Calculated properties

When a (112̄0) slab of trigonal LiNbO₃ (thickness t = 10.3 Å) is calculated with DFT (PBEsol), the mean distance to the closest neighbouring atom is 1.877 Å, the distance between the top and bottom atomic planes of the slab is 9.612 Å and the minimum nearest-neighbour distance is 1.766 Å.
We ran DFT (PBEsol) on a (001) slab of CoCu₂ [I4/mmm] (thickness t = 11.0 Å) and found that its mean distance to the closest neighbouring atom is 2.449 Å, its distance between the top and bottom atomic planes of the slab is 9.062 Å and its minimum nearest-neighbour distance is 2.449 Å.
We ran DFT (PBEsol) on a film with its surfaces parallel to the (100) planes of Ga₃Ti (≈8 Å thick, Ga → Si substitution at the outermost Ga sites) and found that its mean distance to the closest neighbouring atom is 2.596 Å, its thickness between the outermost atoms is 5.840 Å and its d_NN between a substituted site and the rest of the film is 2.565 Å.
We ran DFT (PBEsol) on a (110) slab of Al₅Cu₃Ru₂ [C2/m] (thickness t = 4.0 Å) and found that its mean distance to the closest neighbouring atom is 2.450 Å, its distance between the top and bottom atomic planes of the slab is 2.975 Å and its minimum nearest-neighbour distance is 2.418 Å.
We ran DFT (PBEsol) on the (100) surface of LaCuOSe [P4/nmm] (4.0 Å film) and found that its mean distance to the closest neighbouring atom is 2.329 Å, its distance between the top and bottom atomic planes of the slab is 3.056 Å and its minimum nearest-neighbour distance is 2.259 Å.
When a (100) slab of MoN₂Ta [Imm2] (thickness t = 5.8 Å) is calculated with DFT (PBEsol), the mean distance to the closest neighbouring atom is 2.056 Å, the distance between the top and bottom atomic planes of the slab is 4.087 Å and the minimum nearest-neighbour distance is 2.002 Å.
When a (112̄0) slab of γ-CMo [P6̄m2] (thickness t = 7.3 Å) is calculated with DFT (PBE), the mean distance to the closest neighbouring atom is 2.117 Å, the distance between the top and bottom atomic planes of the slab is 5.639 Å and the minimum nearest-neighbour distance is 2.033 Å.
When a (110) slab of Ru₂TaV [P4/mmm] (thickness t = 10.3 Å) is calculated with r2SCAN meta-GGA, the mean distance to the closest neighbouring atom is 2.569 Å, the distance between the top and bottom atomic planes of the slab is 8.493 Å and the minimum nearest-neighbour distance is 2.452 Å.
When a (100) slab of CrO₄Ta [Cmmm] (thickness t = 6.5 Å) is calculated with DFT (PBEsol), the mean distance to the closest neighbouring atom is 1.881 Å, the distance between the top and bottom atomic planes of the slab is 5.910 Å and the minimum nearest-neighbour distance is 1.812 Å.
When a (100) slab of BaCaO₆Zr₂ [Imm2] (thickness t = 8.9 Å) is calculated with DFT (PBE), the mean distance to the closest neighbouring atom is 2.118 Å, the distance between the top and bottom atomic planes of the slab is 7.710 Å and the minimum nearest-neighbour distance is 1.918 Å.
We ran DFT (PBEsol) on the (100) surface of TaGa2Al [I-4m2] (7.6 Å film) and found that its mean distance to the closest neighbouring atom is 2.672 Å, its distance between the top and bottom atomic planes of the slab is 5.963 Å and its minimum nearest-neighbour distance is 2.626 Å.
When a (100) slab of Al₄CuRu [I422] (thickness t = 5.9 Å) is calculated with DFT (PBEsol), the mean distance to the closest neighbouring atom is 2.489 Å, the distance between the top and bottom atomic planes of the slab is 4.636 Å and the minimum nearest-neighbour distance is 2.471 Å.